Relaxed structures from a DFT study of O on As's site next to a vacancy of Ga in GaAs (F-43m)

They can include metastable forms and reference structures, such as a clean host or a free molecule. Learned potentials proposed many of the starting structures, and made any amorphous part.

A periodic cell (As107Ga107O, charge -2), relaxed in HSE06:
215
Lattice="0 0 -17.0037 17.0042 0 0 0 -17.0043 0" pbc="T T T"
Ga 11.367 -17 -16.998
Ga 5.653 -11.352 -16.999
Ga 17 -11.367 -16.998
Ga 11.352 -5.652 -16.999
Ga 2.731 -14.245 -16.898
Ga 14.245 -2.731 -16.899
As 1.22 -15.745 -15.759
As 15.745 -1.219 -15.76
As 1.383 -4.123 -15.681
As 4.123 -1.383 -15.681
As 7.069 -15.59 -15.591
As 12.777 -15.584 -15.583
As 4.234 -12.769 -15.599
As 9.914 -12.755 -15.588
As 15.584 -12.777 -15.583
As 1.411 -9.924 -15.59
As 7.075 -9.917 -15.593
As 12.755 -9.914 -15.588
As 4.234 -7.067 -15.597
As 9.917 -7.075 -15.593
As 15.59 -7.069 -15.591
As 7.067 -4.234 -15.597
As 12.769 -4.234 -15.599
As 9.923 -1.411 -15.59
Ga 2.724 -16.894 -14.253
Ga 16.894 -2.724 -14.253
Ga 0.064 -14.243 -14.244
Ga 5.649 -14.169 -14.17
Ga 11.349 -14.184 -14.184
Ga 2.827 -11.352 -14.173
Ga 8.497 -11.336 -14.173
Ga 14.184 -11.349 -14.184
Ga 0.001 -8.494 -14.178
Ga 5.654 -8.493 -14.178
Ga 11.336 -8.497 -14.173
Ga 8.493 -5.654 -14.178
Ga 2.807 -5.581 -14.249
Ga 14.169 -5.649 -14.17
Ga 5.581 -2.807 -14.249
Ga 11.352 -2.827 -14.173
Ga 14.243 -0.064 -14.244
Ga 8.494 -0.001 -14.178
As 4.23 -15.598 -12.774
As 9.913 -15.588 -12.755
As 15.583 -15.583 -12.78
As 1.4 -12.766 -12.768
As 7.079 -12.753 -12.754
As 12.753 -12.753 -12.754
As 4.242 -9.917 -12.761
As 9.917 -9.917 -12.755
As 15.588 -9.913 -12.755
As 7.079 -7.079 -12.761
As 12.753 -7.079 -12.754
As 1.419 -7.04 -12.794
As 4.228 -4.228 -12.775
As 9.917 -4.242 -12.761
As 15.598 -4.23 -12.775
As 1.4 -1.4 -12.797
As 7.04 -1.419 -12.795
As 12.766 -1.4 -12.768
Ga 5.649 -16.997 -11.354
Ga 16.998 -16.998 -11.368
Ga 2.827 -14.173 -11.354
Ga 14.184 -14.184 -11.35
Ga 2.823 -8.485 -11.36
Ga 5.653 -5.653 -11.358
Ga 16.997 -5.649 -11.354
Ga 2.801 -2.801 -11.368
Ga 8.485 -2.823 -11.36
Ga 14.173 -2.827 -11.354
Ga 8.496 -14.173 -11.336
Ga 0.004 -11.343 -11.343
Ga 5.659 -11.337 -11.337
Ga 11.339 -11.339 -11.339
Ga 8.498 -8.498 -11.34
Ga 14.173 -8.496 -11.336
Ga 11.337 -5.659 -11.337
Ga 11.343 -0.004 -11.343
As 1.411 -15.589 -9.926
As 7.074 -15.593 -9.918
As 12.754 -15.588 -9.915
As 4.242 -12.76 -9.919
As 9.917 -12.755 -9.917
As 15.588 -12.754 -9.915
As 1.417 -9.915 -9.917
As 7.083 -9.92 -9.921
As 12.755 -9.917 -9.917
As 4.247 -7.081 -9.932
As 9.92 -7.083 -9.921
As 15.593 -7.074 -9.918
As 1.414 -4.241 -9.93
As 7.081 -4.247 -9.932
As 12.76 -4.242 -9.919
As 4.241 -1.414 -9.93
As 9.915 -1.417 -9.917
As 15.588 -1.411 -9.926
Ga 0.001 -14.178 -8.495
Ga 5.654 -14.177 -8.494
Ga 11.337 -14.174 -8.496
Ga 2.824 -11.359 -8.486
Ga 8.499 -11.34 -8.499
Ga 14.174 -11.337 -8.496
Ga -0.001 -8.496 -8.496
Ga 5.661 -8.505 -8.507
Ga 11.34 -8.499 -8.499
Ga 2.827 -5.665 -8.516
Ga 8.505 -5.661 -8.507
Ga 14.177 -5.654 -8.494
Ga 0.002 -2.823 -8.506
Ga 5.665 -2.827 -8.516
Ga 11.359 -2.824 -8.486
Ga 2.823 -0.002 -8.506
Ga 8.496 0 -8.496
Ga 14.178 -0.001 -8.495
As 4.234 -15.596 -7.07
As 9.919 -15.594 -7.074
As 15.59 -15.59 -7.071
As 7.08 -12.76 -7.08
As 12.755 -12.755 -7.078
As 4.247 -9.93 -7.084
As 9.921 -9.921 -7.083
As 15.593 -9.919 -7.074
As 1.419 -7.072 -7.074
As 7.09 -7.091 -7.092
As 12.76 -7.08 -7.08
As 4.262 -4.262 -7.105
As 9.93 -4.247 -7.084
As 15.596 -4.234 -7.07
As 1.417 -1.417 -7.077
As 7.072 -1.419 -7.074
As 1.42 -12.792 -7.044
As 12.792 -1.42 -7.043
Ga 8.495 -14.177 -5.654
Ga 5.655 -11.356 -5.656
Ga 11.338 -11.338 -5.658
Ga 2.828 -8.514 -5.667
Ga 8.506 -8.506 -5.662
Ga 14.177 -8.495 -5.654
Ga 5.674 -5.674 -5.676
Ga 11.356 -5.655 -5.656
Ga 2.852 -2.852 -5.687
Ga 8.514 -2.828 -5.667
Ga 11.355 -16.998 -5.65
Ga 2.809 -14.247 -5.584
Ga 14.171 -14.172 -5.646
Ga 16.998 -11.355 -5.65
Ga 0.003 -5.647 -5.647
Ga 14.247 -2.809 -5.584
Ga 0.001 -0.001 -5.638
Ga 5.647 -0.003 -5.647
As 4.263 -7.103 -4.264
As 7.103 -4.263 -4.264
As 7.068 -15.596 -4.236
As 12.775 -15.602 -4.229
As 4.231 -12.772 -4.232
As 9.92 -12.762 -4.242
As 15.602 -12.775 -4.229
As 1.416 -9.927 -4.244
As 7.084 -9.931 -4.248
As 12.762 -9.92 -4.242
As 9.931 -7.084 -4.248
As 15.596 -7.068 -4.236
As 1.449 -4.235 -4.236
As 12.771 -4.231 -4.232
As 4.235 -1.449 -4.236
As 9.927 -1.416 -4.244
As 1.387 -15.677 -4.127
As 15.677 -1.387 -4.127
Ga 2.852 -5.687 -2.852
Ga 5.687 -2.852 -2.852
Ga 5.583 -14.247 -2.81
Ga 11.356 -14.175 -2.826
Ga 2.804 -11.363 -2.805
Ga 8.487 -11.36 -2.824
Ga 14.175 -11.356 -2.826
Ga 0.002 -8.505 -2.824
Ga 5.667 -8.514 -2.829
Ga 11.36 -8.487 -2.824
Ga 8.514 -5.667 -2.829
Ga 14.247 -5.583 -2.81
Ga 11.363 -2.804 -2.805
Ga 8.505 -0.002 -2.825
Ga 14.252 -16.901 -2.723
Ga 16.9 -14.253 -2.723
Ga 0.274 -2.695 -2.696
Ga 2.695 -0.274 -2.696
O 1.756 -1.756 -1.756
As 4.125 -15.677 -1.388
As 9.925 -15.59 -1.412
As 1.405 -12.791 -1.404
As 7.043 -12.793 -1.421
As 12.77 -12.77 -1.399
As 4.243 -9.927 -1.417
As 9.918 -9.918 -1.417
As 15.59 -9.925 -1.412
As 1.417 -7.076 -1.419
As 7.073 -7.074 -1.42
As 12.793 -7.043 -1.421
As 4.235 -4.235 -1.45
As 9.927 -4.243 -1.417
As 15.677 -4.125 -1.388
As 7.076 -1.417 -1.419
As 12.791 -1.405 -1.405
As 15.757 -15.757 -1.212
Ga 2.695 -2.695 -0.276
Ga 14.246 -14.246 -0.059
Ga 8.495 -14.179 -0.002
Ga 11.345 -11.345 -0.004
Ga 2.824 -8.505 -0.003
Ga 8.496 -8.496 -0.001
Ga 14.178 -8.495 -0.002
Ga 0.001 -5.639 -0.003
Ga 5.647 -5.647 -0.005
Ga 8.505 -2.824 -0.003
Ga 5.639 -0.001 -0.003

A periodic cell (As107Ga107O, charge -1, net moment 1 μB), relaxed in HSE06:
215
Lattice="0 0 -17.0037 17.0042 0 0 0 -17.0043 0" pbc="T T T"
Ga 16.98 -5.695 -16.982
Ga 14.141 -2.862 -16.98
As 1.42 -15.705 -15.706
As 4.141 -1.411 -15.705
As 7.058 -15.605 -15.617
As 12.768 -15.599 -15.6
As 4.232 -12.795 -15.631
As 9.913 -12.766 -15.596
As 15.601 -12.774 -15.606
As 1.415 -9.927 -15.594
As 7.07 -9.928 -15.598
As 12.75 -9.935 -15.589
As 4.24 -7.072 -15.6
As 9.902 -7.09 -15.589
As 15.571 -7.11 -15.57
As 12.729 -4.271 -15.568
As 1.377 -4.245 -15.598
As 7.066 -4.238 -15.605
As 15.592 -1.46 -15.598
As 9.916 -1.42 -15.59
Ga 0.012 -14.245 -14.247
Ga 5.657 -14.183 -14.193
Ga 11.342 -14.182 -14.182
Ga 2.829 -11.364 -14.194
Ga 14.178 -11.358 -14.179
Ga 8.497 -11.342 -14.181
Ga 0.002 -8.516 -14.163
Ga 5.657 -8.499 -14.183
Ga 11.329 -8.51 -14.174
Ga 2.829 -5.652 -14.187
Ga 8.481 -5.662 -14.178
Ga 14.162 -5.679 -14.157
Ga 5.596 -2.822 -14.246
Ga 11.325 -2.834 -14.161
Ga 2.834 -0.004 -14.192
Ga 8.484 -0.005 -14.187
Ga 14.187 -0.007 -14.186
Ga 16.983 -2.857 -14.147
As 4.244 -15.595 -12.765
As 9.916 -15.597 -12.765
As 15.601 -15.602 -12.766
As 1.411 -12.799 -12.795
As 7.076 -12.762 -12.769
As 12.755 -12.765 -12.757
As 4.241 -9.927 -12.769
As 9.913 -9.926 -12.757
As 15.588 -9.934 -12.751
As 1.413 -7.074 -12.759
As 7.073 -7.085 -12.757
As 9.904 -4.252 -12.75
As 4.238 -4.238 -12.766
As 1.415 -1.421 -12.762
As 7.042 -1.423 -12.794
As 12.765 -1.423 -12.758
As 12.744 -7.095 -12.745
As 15.575 -4.265 -12.728
Ga 2.83 -14.18 -11.339
Ga 8.499 -14.177 -11.346
Ga 14.184 -14.179 -11.343
Ga 0.009 -11.362 -11.349
Ga 5.662 -11.341 -11.345
Ga 11.338 -11.341 -11.34
Ga 2.83 -8.497 -11.338
Ga 8.498 -8.502 -11.34
Ga 14.175 -8.508 -11.329
Ga 0.006 -5.667 -11.316
Ga 5.659 -5.657 -11.342
Ga 11.332 -5.665 -11.329
Ga 2.831 -2.824 -11.331
Ga 8.477 -2.828 -11.347
Ga 14.174 -2.83 -11.316
Ga 0.012 -0.005 -11.33
Ga 5.661 -0.005 -11.34
Ga 11.343 -0.003 -11.338
As 1.422 -15.592 -9.91
As 7.082 -15.589 -9.924
As 12.771 -15.598 -9.918
As 4.249 -12.757 -9.924
As 9.919 -12.758 -9.927
As 15.596 -12.765 -9.917
As 1.416 -9.919 -9.919
As 7.08 -9.919 -9.926
As 12.754 -9.923 -9.917
As 4.241 -7.066 -9.913
As 9.915 -7.085 -9.917
As 15.59 -7.084 -9.904
As 1.419 -4.238 -9.902
As 7.073 -4.244 -9.915
As 12.755 -4.249 -9.905
As 4.247 -1.412 -9.912
As 9.919 -1.42 -9.919
As 15.601 -1.416 -9.903
Ga 2.844 -16.997 -8.47
Ga 14.197 -16.999 -8.474
Ga 0.006 -14.177 -8.481
Ga 5.657 -14.182 -8.491
Ga 11.348 -14.173 -8.512
Ga 2.831 -11.345 -8.495
Ga 8.502 -11.336 -8.507
Ga 14.181 -11.337 -8.502
Ga 0.011 -8.485 -8.477
Ga 5.665 -8.494 -8.508
Ga 11.34 -8.499 -8.499
Ga 8.501 -5.659 -8.501
Ga 14.183 -5.656 -8.479
Ga 2.839 -5.635 -8.466
Ga 0.031 -2.804 -8.462
Ga 5.661 -2.826 -8.481
Ga 11.353 -2.825 -8.477
Ga 8.496 -0.002 -8.495
As 4.256 -15.58 -7.059
As 9.934 -15.59 -7.094
As 1.432 -12.768 -7.07
As 7.088 -12.75 -7.092
As 12.76 -12.755 -7.089
As 4.248 -9.908 -7.091
As 9.921 -9.916 -7.086
As 15.596 -9.918 -7.078
As 7.081 -7.077 -7.086
As 12.759 -7.08 -7.077
As 9.92 -4.244 -7.078
As 15.608 -4.23 -7.061
As 7.072 -1.403 -7.07
As 15.621 -15.602 -7.047
As 1.414 -7.04 -7.041
As 4.235 -4.202 -7.034
As 1.434 -1.39 -7.032
As 12.798 -1.421 -7.044
Ga 8.516 -14.17 -5.678
Ga 14.186 -14.171 -5.671
Ga 0.005 -11.353 -5.666
Ga 5.665 -11.332 -5.673
Ga 11.348 -11.331 -5.671
Ga 2.832 -8.494 -5.661
Ga 8.505 -8.492 -5.669
Ga 14.187 -8.492 -5.661
Ga 11.346 -5.654 -5.661
Ga 5.665 -5.649 -5.667
Ga 8.488 -2.829 -5.665
Ga 11.347 -0.002 -5.662
Ga 0.118 -16.904 -5.558
Ga 2.769 -14.242 -5.6
Ga 0.026 -5.582 -5.589
Ga 14.254 -2.809 -5.589
Ga 5.609 -0.048 -5.604
Ga 2.912 -2.698 -5.546
As 7.099 -15.587 -4.283
As 4.246 -12.753 -4.282
As 9.933 -12.75 -4.255
As 1.42 -9.924 -4.251
As 7.085 -9.909 -4.254
As 9.918 -1.415 -4.251
As 12.767 -15.592 -4.249
As 15.597 -12.769 -4.244
As 12.766 -9.916 -4.246
As 4.246 -7.071 -4.248
As 9.921 -7.074 -4.246
As 15.605 -7.067 -4.24
As 7.072 -4.24 -4.242
As 12.771 -4.236 -4.241
As 1.636 -15.733 -4.051
As 1.442 -4.125 -4.142
As 15.71 -1.389 -4.15
As 4.136 -1.193 -4.044
Ga 0.081 -14.248 -2.945
Ga 5.665 -14.179 -2.882
Ga 5.607 -2.754 -2.924
Ga 8.492 -16.998 -2.839
Ga 11.349 -14.176 -2.836
Ga 2.842 -11.353 -2.841
Ga 14.183 -11.352 -2.838
Ga 8.504 -11.336 -2.844
Ga 0.009 -8.505 -2.831
Ga 5.662 -8.492 -2.835
Ga 11.342 -8.498 -2.836
Ga 8.488 -5.656 -2.836
Ga 14.188 -5.652 -2.829
Ga 2.834 -5.645 -2.829
Ga 11.336 -2.828 -2.83
Ga 14.193 -0.003 -2.83
Ga 0.124 -2.704 -2.549
As 4.235 -15.632 -1.538
As 1.4 -12.772 -1.453
As 15.704 -15.679 -1.445
As 9.923 -15.591 -1.423
As 7.079 -12.762 -1.433
As 12.794 -12.793 -1.413
As 4.246 -9.918 -1.424
As 9.92 -9.919 -1.416
As 15.59 -9.925 -1.419
As 1.413 -7.078 -1.415
As 12.762 -7.078 -1.413
As 7.044 -7.045 -1.413
As 9.917 -4.251 -1.418
As 15.594 -4.243 -1.377
As 4.158 -4.132 -1.443
As 7.079 -1.432 -1.44
As 12.76 -1.422 -1.414
O 1.074 -1.76 -1.077
Ga 2.823 -14.232 -0.095
Ga 2.544 -2.716 -0.14
Ga 0.113 -0.293 -0.142
Ga 5.63 -0.002 -0.077
Ga 8.49 -14.183 -0.014
Ga 14.248 -14.248 -0.022
Ga 0.014 -11.353 -0.02
Ga 5.654 -11.353 -0.017
Ga 11.349 -11.364 -0.01
Ga 2.828 -8.503 -0.007
Ga 8.474 -8.492 -0.01
Ga 14.167 -8.517 -0.002
Ga 11.324 -5.677 -0.001
Ga 5.592 -5.591 -0.021
Ga 8.495 -2.824 -0.015
Ga 11.338 -0.008 -0.005

A periodic cell (As107Ga107O, net moment 2 μB), relaxed in HSE06:
215
Lattice="0 0 -17.0037 17.0042 0 0 0 -17.0043 0" pbc="T T T"
Ga 11.342 -16.995 -16.992
Ga 2.746 -14.25 -16.983
Ga 8.492 -14.177 -17.002
Ga 14.174 -14.174 -16.964
Ga 11.335 -11.336 -16.993
Ga 16.995 -11.343 -16.992
Ga 14.177 -8.493 -17.002
Ga 14.25 -2.746 -16.983
As 1.225 -15.677 -15.678
As 1.406 -4.134 -15.698
As 4.134 -1.407 -15.698
As 15.677 -1.223 -15.68
As 7.073 -15.593 -15.59
As 12.734 -15.573 -15.56
As 4.211 -12.796 -15.598
As 9.904 -12.749 -15.584
As 15.572 -12.734 -15.56
As 1.413 -9.918 -15.587
As 7.066 -9.925 -15.594
As 12.749 -9.904 -15.584
As 4.238 -7.071 -15.598
As 9.925 -7.066 -15.594
As 15.593 -7.073 -15.59
As 7.07 -4.238 -15.598
As 12.796 -4.211 -15.599
As 9.918 -1.413 -15.587
Ga 2.74 -16.978 -14.246
Ga 14.195 -16.992 -14.186
Ga 5.649 -14.179 -14.174
Ga 11.318 -14.161 -14.154
Ga 16.992 -14.195 -14.186
Ga 2.822 -11.352 -14.179
Ga 8.488 -11.332 -14.168
Ga 14.161 -11.318 -14.154
Ga 0.002 -8.492 -14.172
Ga 5.655 -8.496 -14.178
Ga 11.332 -8.488 -14.168
Ga 8.496 -5.655 -14.178
Ga 2.819 -5.593 -14.242
Ga 14.179 -5.649 -14.174
Ga 5.593 -2.819 -14.242
Ga 11.352 -2.822 -14.179
Ga 16.978 -2.74 -14.247
Ga 8.492 -0.002 -14.172
As 4.211 -15.603 -12.793
As 1.404 -12.763 -12.76
As 7.071 -12.758 -12.755
As 4.241 -9.925 -12.765
As 9.914 -9.914 -12.754
As 7.083 -7.083 -12.764
As 12.758 -7.071 -12.755
As 1.422 -7.042 -12.794
As 4.236 -4.236 -12.773
As 9.925 -4.242 -12.765
As 15.603 -4.211 -12.793
As 1.406 -1.406 -12.765
As 7.042 -1.422 -12.794
As 12.763 -1.404 -12.76
As 9.903 -15.588 -12.744
As 15.567 -15.567 -12.733
As 12.744 -12.744 -12.741
As 15.588 -9.903 -12.744
Ga 2.825 -8.491 -11.361
Ga 5.662 -5.662 -11.356
Ga 0.002 -5.642 -11.362
Ga 8.491 -2.825 -11.361
Ga 5.642 -0.002 -11.361
Ga 11.339 -16.998 -11.334
Ga 16.996 -16.996 -11.343
Ga 2.823 -14.182 -11.349
Ga 8.487 -14.173 -11.327
Ga 14.16 -14.16 -11.314
Ga 5.657 -11.339 -11.337
Ga 11.33 -11.33 -11.326
Ga 16.998 -11.339 -11.334
Ga 8.499 -8.499 -11.338
Ga 14.172 -8.487 -11.327
Ga 11.339 -5.657 -11.337
Ga 2.822 -2.823 -11.349
Ga 14.182 -2.824 -11.349
As 1.413 -15.59 -9.917
As 7.066 -15.599 -9.922
As 12.748 -15.587 -9.901
As 4.242 -12.767 -9.922
As 9.914 -12.757 -9.911
As 15.587 -12.748 -9.901
As 1.42 -9.921 -9.919
As 7.084 -9.925 -9.923
As 12.757 -9.915 -9.911
As 4.252 -7.09 -9.936
As 9.925 -7.084 -9.923
As 15.599 -7.066 -9.922
As 7.09 -4.252 -9.936
As 1.418 -4.246 -9.925
As 12.767 -4.242 -9.923
As 4.245 -1.418 -9.925
As 9.921 -1.42 -9.919
As 15.59 -1.414 -9.917
Ga 0.003 -14.176 -8.491
Ga 5.656 -14.181 -8.494
Ga 11.331 -14.172 -8.484
Ga 2.826 -11.364 -8.488
Ga 8.499 -11.341 -8.496
Ga 14.172 -11.331 -8.484
Ga 0.003 -8.499 -8.497
Ga 5.666 -8.51 -8.509
Ga 11.341 -8.499 -8.496
Ga 2.834 -5.676 -8.519
Ga 8.51 -5.666 -8.509
Ga 14.181 -5.656 -8.494
Ga 0.008 -2.828 -8.501
Ga 5.676 -2.835 -8.519
Ga 11.364 -2.826 -8.488
Ga 2.828 -0.008 -8.501
Ga 8.499 -0.003 -8.497
Ga 14.176 -0.003 -8.491
As 4.24 -15.603 -7.07
As 9.923 -15.599 -7.065
As 15.593 -15.593 -7.072
As 7.084 -12.766 -7.081
As 12.758 -12.758 -7.067
As 4.252 -9.937 -7.088
As 9.925 -9.925 -7.081
As 15.598 -9.923 -7.065
As 1.425 -7.079 -7.078
As 7.097 -7.097 -7.095
As 12.766 -7.084 -7.081
As 4.272 -4.272 -7.114
As 9.937 -4.252 -7.088
As 15.602 -4.24 -7.07
As 1.423 -1.423 -7.075
As 7.079 -1.425 -7.078
As 1.423 -12.797 -7.041
As 12.797 -1.423 -7.041
Ga 8.497 -14.181 -5.653
Ga 5.663 -11.358 -5.661
Ga 11.34 -11.34 -5.654
Ga 2.835 -8.52 -5.675
Ga 8.511 -8.511 -5.664
Ga 14.181 -8.497 -5.653
Ga 0.008 -5.657 -5.653
Ga 5.682 -5.682 -5.68
Ga 11.358 -5.663 -5.661
Ga 2.864 -2.864 -5.7
Ga 8.52 -2.835 -5.675
Ga 0.004 -0.004 -5.651
Ga 5.656 -0.008 -5.653
Ga 2.823 -14.245 -5.593
Ga 14.179 -14.179 -5.647
Ga 0.004 -11.361 -5.644
Ga 14.245 -2.823 -5.593
Ga 11.361 -0.005 -5.644
As 4.272 -7.115 -4.269
As 7.115 -4.272 -4.269
As 7.071 -15.602 -4.237
As 12.792 -15.603 -4.212
As 4.238 -12.776 -4.234
As 9.925 -12.768 -4.239
As 15.603 -12.793 -4.212
As 1.418 -9.926 -4.244
As 7.09 -9.938 -4.25
As 12.767 -9.925 -4.239
As 9.938 -7.091 -4.25
As 15.602 -7.072 -4.237
As 1.467 -4.252 -4.249
As 12.776 -4.238 -4.234
As 4.251 -1.467 -4.249
As 9.926 -1.419 -4.244
As 1.414 -15.706 -4.136
As 15.706 -1.415 -4.136
Ga 2.864 -5.702 -2.86
Ga 5.701 -2.864 -2.86
Ga 0.001 -14.232 -2.758
Ga 5.594 -14.247 -2.818
Ga 11.35 -14.183 -2.82
Ga 8.491 -11.364 -2.823
Ga 14.183 -11.351 -2.82
Ga 2.827 -11.348 -2.823
Ga 0.008 -8.503 -2.825
Ga 5.678 -8.52 -2.833
Ga 11.364 -8.491 -2.823
Ga 8.52 -5.678 -2.833
Ga 14.246 -5.594 -2.818
Ga 11.347 -2.828 -2.824
Ga 8.502 -0.008 -2.825
Ga 14.231 -0.001 -2.758
Ga 0.307 -2.72 -2.712
Ga 2.719 -0.307 -2.712
O 1.762 -1.762 -1.757
As 4.251 -4.251 -1.463
As 4.137 -15.704 -1.407
As 9.917 -15.591 -1.411
As 1.413 -12.761 -1.402
As 7.043 -12.798 -1.421
As 12.759 -12.759 -1.403
As 4.247 -9.926 -1.415
As 9.92 -9.92 -1.418
As 15.591 -9.918 -1.411
As 1.423 -7.078 -1.42
As 7.079 -7.079 -1.421
As 12.798 -7.044 -1.421
As 9.926 -4.248 -1.415
As 15.704 -4.137 -1.407
As 7.077 -1.423 -1.42
As 12.761 -1.413 -1.402
As 15.633 -15.634 -1.269
Ga 2.718 -2.718 -0.297
Ga 5.644 -11.365 -0.002
Ga 2.828 -8.503 -0.004
Ga 8.499 -8.499 -0.002
Ga 0.005 -5.652 0
Ga 5.655 -5.656 -0.005
Ga 11.365 -5.644 -0.002
Ga 8.503 -2.829 -0.004
Ga 5.652 -0.005 0
